Calculated properties

r2SCAN meta-GGA gives Mn<sub>3</sub>Li<sub>5</sub>As<sub>4</sub> (P-43m) a heat of formation of -0.7 eV atom⁻¹.
r²SCANh predicts that ScCuS<sub>2</sub> (P3m1) has a heat of formation of -1.5 eV atom⁻¹.
r2SCAN meta-GGA gives SnCa<sub>2</sub>O<sub>4</sub> (Pbam) a heat of formation of -2.7 eV atom⁻¹.
r²SCAN+U gives W<sub>3</sub>ZrO<sub>8</sub> (P3m1) a heat of formation of -2.4 eV atom⁻¹.
r²SCAN+rVV10 predicts that Ta<sub>3</sub>N<sub>2</sub> (P6<sub>3</sub>/mmc) has a heat of formation of -1.1 eV atom⁻¹.
r²SCAN+rVV10 gives In<sub>3</sub>NaRb<sub>2</sub>Te<sub>6</sub> (P-3m1) a heat of formation of -0.7 eV atom⁻¹.
r²SCANh gives LuGaO3 (P21/c) a heat of formation of -3.0 eV atom⁻¹.
r2SCAN meta-GGA gives DyZrB4 (P6/mmm) a heat of formation of -0.9 eV atom⁻¹.
r2SCAN meta-GGA predicts that CoGe<sub>2</sub> (Cmce) has a heat of formation of 0.0 eV atom⁻¹.
r2SCAN meta-GGA predicts that La<sub>2</sub>Se<sub>3</sub>O<sub>9</sub> (Pnma) has a heat of formation of -2.0 eV atom⁻¹. As measured, it has a formation enthalpy of -2852.2 kJ/mol (298 K).
r2SCAN meta-GGA predicts that CuRu<sub>5</sub>V<sub>3</sub>Ge (Cm) has a heat of formation of -0.3 eV atom⁻¹.
r2SCAN meta-GGA predicts that Sc<sub>2</sub>B<sub>3</sub> (Cmcm) has a heat of formation of -0.8 eV atom⁻¹.
r²SCAN+U gives CoSnTa2O8 (P-421m) a heat of formation of -2.6 eV atom⁻¹.
r2SCAN meta-GGA gives Cd<sub>3</sub>CuPd<sub>5</sub> (I4mm) a heat of formation of -0.3 eV atom⁻¹.
r2SCAN meta-GGA predicts that Hf<sub>2</sub>NiS<sub>4</sub> (C2/m) has a heat of formation of -1.5 eV atom⁻¹.
r2SCAN meta-GGA predicts that Ga<sub>2</sub>Bi<sub>5</sub>O<sub>5</sub>F<sub>6</sub> (P4/mmm) has a heat of formation of -1.8 eV atom⁻¹.